First-principles data

With r²SCAN, we obtain for Pb₅Si₃ (P4̄3m) (remark: without LO-TO splitting) an ω_max(Γ) of 288 1/cm.